DFT results

At the Slack's formula on r2SCAN+U's elastic constants level, Ag3F8 [P21/c, No. 14] shows a lattice thermal conductivity estimated with the Slack equation at 300 K of 0.4 W m-1 K-1.

According to Boltzmann equation in r2SCAN+U, Mn2Sn3O8 [C2/m, No. 12] has an off-diagonal share of the phonon thermal conductivity at 300 K in an r2SCAN+U BTE calculation of 3.05 % and a mean phonon Γ/ω at 300 K (r2SCAN+U BTE) of 1.71 %.

At the derived from AMSET without the carriers' screening of phonons (r2SCAN's bands fitted to HSE06's, with spin-orbit coupling), and from the phonons' Boltzmann equation (r2SCAN) level, Mg2PbSiP4 [I-4, No. 82] shows a peak n-type ZT at 900 K with the lattice thermal conductivity scaled from 300 K of 0.2.

According to r2SCAN, ScPd [Fm-3m, No. 225] has a root-mean-square band velocity at EF of 5.44 10⁵ m/s, an unscreened plasma frequency along a of 5.46 eV, a plasma energy along the b direction of 5.46 eV and a c-axis plasma frequency of 5.46 eV.

According to PBEsol, rock-salt SnAs [Fm-3m] has a volume per atom of 23 Å³/atom.

At the r2SCAN level, Sr2Rh3Ga [R-3m, No. 166] shows a spin polarization of the current (negative for minority spin) of 0.00 %, a lowest Drude plasma frequency in any crystal direction of 3.68 eV, a maximum directional plasma frequency ωp,max of 4.04 eV, a ρλ product of 18.2 10⁻¹⁶ Ω m², a ρλ along the best axis of 17.7 10⁻¹⁶ Ω m² and a highest ρλ among the transport axes of 18.5 10⁻¹⁶ Ω m².

At the r2SCAN level, Sc4TiN5 [R-3m] shows a magnetic moment of 0.0 Bohr magnetons per atom.

At the HSE06 level, ScVCl6 [P-31c, No. 163] shows a computed direct band gap of 3.01 eV.

According to r2SCAN, the (101) facet of BaCu2O2 [I41/amd, No. 141] has an E_surf of 0.8 J/m2.

At the r2SCAN level, the (210) facet of HfTi4Bi4 [I4/m, No. 87] shows an E_surf of 0.6 J/m2.

At the r2SCAN+D4 level, As2Te2Se [R-3m, No. 166] (remark: without LO-TO splitting) shows a top zone-centre optical mode of 224 cm⁻¹.

At the r2SCAN level, AcHg2 [P6/mmm] shows an enthalpy of formation of -0.6 eV atom⁻¹.

According to PBEsol, cubic antiperovskite Ti3TlN has a volume per atom of 14 Å³/atom.

According to r2SCAN, spinel magnesium thioaluminate (temperature: 300) has a lattice thermal conductivity κL in the c direction at 300 K from the phonon BTE with the r2SCAN functional of 10.58 W m-1 K-1.

At the r2SCAN+rVV10 level, Ca2BiO4 [Pbam, No. 55] shows a volume per atom of 14 Å³/atom.

According to r2SCAN, Ru4Al3B2 [P4/mmm] has an enthalpy of formation of -0.6 eV atom⁻¹.

At the r2SCAN+U level, CaCrO3 [Pnma] shows a volume per atom of 10 Å³/atom.

At the r2SCAN+rVV10 level, CuZn2GaTe4 [I-42m, No. 121] shows a LTC in the direction of easiest heat flow at 300 K from the phonon Boltzmann equation at the r2SCAN level of 13.18 W m-1 K-1.

At the r2SCAN+rVV10 level, the (023) facet of YSc2Te [Cmcm, No. 63] shows an E_surf of 1.2 J/m2.

At the r2SCAN+D4 level, Bi4Te2S [R-3m] shows a G of 18 GPa and a Young's modulus of 45 GPa.

According to r2SCAN, KNa2GaS3 [P21/c, No. 14] has a volume per atom of 24 Å³/atom.

At the r2SCAN+rVV10 level, the (10-3) facet of SnTe3 [P21/m, No. 11] shows an E_surf of 0.3 J/m2.

According to r2SCAN, the (111) facet of gold has an electron work function of 5.2 eV. As measured, it has a work function of 5.3 eV (single crystal, (111) face).

According to strained cells' levels (r2SCAN, without spin-orbit coupling), MgBeSi2P4 [I-4, No. 82] has an electron DP constant of 3.4 eV.